| Formula | System | Functional | Remark | Result |
|---|---|---|---|---|
| bilayer of GaSe-type GaInS2 (S-Ga-In-S from the bottom) on GaSe-type GaInS2 (S-In-Ga-S from the bottom) sliding from AbbA BccB to AbbA CaaC stacking | sites labeled bottom to top, uppercase for anions and lowercase for cations | r2SCAN+rVV10 | not checked against measurements | lattice constant a (taken from the isolated layer and kept fixed) 3.709 angstrom; magnitude of the electrostatic potential step across a lone GaSe-type GaInS2 layer on this lattice 0.405 V; shift in the vacuum electrostatic potential step, Δ(V_above − V_below) 0.5 mV; switchable 2D polarization (half the absolute change in out-of-plane dipole moment per unit area) 0.002 pC/m; interlayer cohesive energy 15.14 meV/Å^2; sliding barrier ΔE 17.04 meV per unit cell |
| bilayer of α-In₂Se₃-type In₂S₃ (fourfold side up) on α-In₂Se₃-type In₂S₃ (fourfold side down) sliding from AbBcA BaCcB to AbBcA CbAaC stacking | under -4% biaxial strain, stacking listed bottom to top, anions in uppercase | optB86b-vdW | not checked against measurements; a layer's own planes slip at some shifts, so it may keep its form only by symmetry | lattice constant set equal to that of the correspondingly strained monolayer 3.727 angstrom; shift in the vacuum electrostatic potential step, Δ(V_above − V_below) -22.1 mV; switchable 2D polarization (half the absolute change in out-of-plane dipole moment per unit area) 0.098 pC/m |
| monolayer CuSbP₂S₆ in the CuInP₂S₆ structure | upward-pointing dipole, relaxed from a polar starting structure | DFT-PBEsol | not checked against measurements; another form is lower than the polar one | unit-cell parameter 6.160 angstrom; thickness from atomic positions (z_max − z_min) 3.42 angstrom; out-of-plane 2D polarisation (positive upwards) 2.38 pC/m; change in electrostatic potential from the vacuum below to the vacuum above 0.269 V |
| antiparallel bilayer of CdI2-type ZnCl2 on PtS2 sliding from AbC AcB to AbC BaC stacking | site letters run upward, cations lowercase and anions uppercase, layers constrained to equal in-plane lattice constants | DFT (LDA) | not checked against measurements | unit-cell parameter 3.499 angstrom; shift in the vacuum electrostatic potential step, Δ(V_above − V_below) -106.2 mV; switchable 2D polarization (half the absolute change in out-of-plane dipole moment per unit area) 0.470 pC/m; energy barrier to interlayer sliding away from AbC BaC stacking 12.28 meV per unit cell; area-normalized sliding barrier from AbC BaC stacking 1.159 meV/Å^2; energy barrier to interlayer sliding away from AbC AcB stacking 11.97 meV per unit cell |
| a 5-layer stack of MoSe2 in AbA BcB CaC BcB CaC stacking | sites lettered from the bottom, anions in capitals | rev-vdW-DF2 | not checked against measurements | lattice constant a (taken from the isolated layer and kept fixed) 3.294 angstrom; electrostatic potential of the top vacuum region relative to the bottom one -109.4 mV; out-of-plane 2D polarisation (positive upwards) -0.969 pC/m |
| a bilayer of PtSSe (S-Pt-Se from the bottom) sliding from AbC AbC to AbC BcA stacking | sites lettered from the bottom, anions in capitals | r2SCAN+rVV10 | - | lattice constant a (taken from the isolated layer and kept fixed) 3.607 angstrom |
| GaSe-type Ga₂SSe bilayer (upper layer Se-Ga-Ga-S, lower layer S-Ga-Ga-Se, from the bottom) sliding from AbbA BccB to AbbA CaaC stacking | sites labeled bottom to top, uppercase for anions and lowercase for cations | r2SCAN+rVV10 | not checked against measurements | lattice constant a (taken from the isolated layer and kept fixed) 3.664 angstrom; magnitude of the electrostatic potential step across a lone GaSe-type Ga2SSe layer on this lattice 0.216 V; shift in the vacuum electrostatic potential step, Δ(V_above − V_below) 34.1 mV; switchable 2D polarization (half the absolute change in out-of-plane dipole moment per unit area) 0.151 pC/m; interlayer cohesive energy 15.12 meV/Å^2; sliding barrier ΔE 12.19 meV per unit cell |
| a 6-layer stack of WS2 in AbA CaC AbA CaC AbA BcB stacking | sites lettered from the bottom, anions in capitals | optB86b-vdW | not checked against measurements | lattice constant a (taken from the isolated layer and kept fixed) 3.168 angstrom; electrostatic potential of the top vacuum region relative to the bottom one -57.7 mV; out-of-plane 2D polarisation (positive upwards) -0.511 pC/m |